First-principles data

Calculations on Sn substituting for Ge or Si at the NiSi₀.₅Ge₀.₅(10-1)/Si₀.₅Ge₀.₅(111) interface (1.88×10¹⁴ cm⁻²) with HSE06 (remark: an idealized interface; the same calculation in r2SCAN failed its lab check) yield an electron injection barrier at the contact of 0.44 eV and a ΦBp of 0.48 eV.
Calculations on P63/mmc LiO(10-10) on I4/mmm Ba2ZrO4(001) with r²SCAN+rVV10 with HSE06 band edges yield a barrier height for holes going from LiO to Ba₂ZrO₄ of -0.50 eV and a barrier height for electrons going from Ba₂ZrO₄ to LiO of -0.74 eV.